Computed values

According to DFT (LDA), polar orthorhombic (Pca21) ZrO2 with Al on 6.25% of the cation sites and H on 3.12% of the anion sites (stress-free, one quasi-random Zr30Al2O62H2 cell, uniform polarization reversal through the tetragonal structure) (remark: not checked against measurements) has an activation barrier for ferroelectric switching of 45.1 meV per formula unit, an E_reversed − E_initial (dopants fixed in place) of 34.4 meV per formula unit and a P_s along c (ΔP/2) of 51.9 μC/cm². According to RPBE, the Σ7 (321)[-111] symmetric tilt grain boundary in fcc Cu (pulled perpendicular to the grain boundary at 0 K with the cross-sectional lattice fixed, 50 sites, minimum width 4.4 Å, boundaries spaced 12 Å) (remark: not checked against measurements) has a Δσ_ITS relative to the perfect crystal pulled along the same direction in its primitive cell of -28.0 %. At the r2SCAN with HSE06 band edges level, interstitial Cr in InAl3As4 in P-43m (atomically ordered alloy, growth limit most favourable to defect formation, chromium chemical potential of -0.02 eV measured from the element) (remark: a lower state may be missing; not checked against measurements) shows a charge-state +2 formation energy (E_F at the VB maximum) of 0.47 eV, a charge-state +1 formation energy (E_F at the VB maximum) of 0.58 eV and a defect formation energy with E_F halfway between the VBM and CBM of 1.66 eV. At the harmonic transition-state theory on rev-vdW-DF2 level, the reaction ZrCp2Cl2* + SiI3* → ZrCp2Cl* + SiClI3* on Si-terminated ZrSi2(021) (axes c < a < b) (remark: this method missed its lab check on barriers; close to its periodic image, so may depend on the cell's size; only an estimate, as no saddle converged) shows a log10(k_f/s⁻¹) at 200 °C, per site at unit coverages of 0.9, a log10(k_f/s⁻¹) at 300 °C, per site at unit coverages of 3.2, a log10(k_f/s⁻¹) at 400 °C, per site at unit coverages of 4.9 and a log10 of the site-normalized backward rate constant in s⁻¹ at unit coverages, 300 °C of 13.1. According to r2SCAN+rVV10//rev-vdW-DF2, the reaction Ir(EtCp)(chd)(g) + 39/2 O3(g) → Ir(s) + C6H6(g) + 7 CO2(g) + 39/2 O2(g) + 11/2 H2O(g) (chd: 1,3-cyclohexadiene) (remark: this method missed its lab check, putting depositions too far uphill) has an electronic energy of reaction of -75.99 eV, a Gibbs reaction energy at 200 °C, all gases at 1 bar each of -84.43 eV, a Gibbs reaction energy at 300 °C, all gases at 1 bar each of -86.25 eV and a Gibbs reaction energy at 400 °C, all gases at 1 bar each of -88.03 eV. At the DFT-r2SCAN level, the Ru-N pair (Ru on Mo's site and interstitial N) in Mo in Im-3m (108-site supercell, 2.17 Å apart, sharing 4 host neighbours, N beside 5 Mo) shows a relaxation volume difference ΔΩ_rel (pair minus sum of isolated defects) of 0.3 Å3, a largest shift in position of any host atom of 0.36 Å, a partial charge on ruthenium from Bader analysis of -0.56 e, a shortest Ru-Mo interatomic distance of 2.74 Å, an offset Δr(Ru) from the lattice site of 0.02 Å and a partial charge on nitrogen from Bader analysis of -1.44 e. According to r2SCAN on HSE06 geometries, a defect pair of a substitutional P impurity at the Si site and a substitutional F impurity at the O site in sinoite (Si2N2O) (charge +1, spin 1/2, about C1 symmetry, nucleus: F with 1 Si at 1.60 Å, part of the defect, 2.86 Å from the atom with the most spin) (remark: in a test radical the isotropic part was over 25% off the all-electron value) has an isotropic part of the fluorine-19 hyperfine coupling of 4.74 MHz and an anisotropic hf coupling A_aniso of ¹⁹F (A∥ = A_iso + 2A_aniso) of 1.10 MHz. According to B3LYP-D4/C-PCM, the first transition state in the aqueous cleavage of the Si-O bond of Si(OSiH3)3-OH (a cluster model of SiO2) by water (helped by H2PO4⁻) (3 further explicit waters, etchant at 1 mol/L, associative path; at this point: Si-O forms) has a distance between the central Si and the leaving O of 1.667 Å, a magnitude of the unstable-mode frequency of 99 cm-1, an interatomic distance r(Si-O) for the developing bond of 2.330 Å and an angle between the forming bond and the leaving-group bond of 80 deg.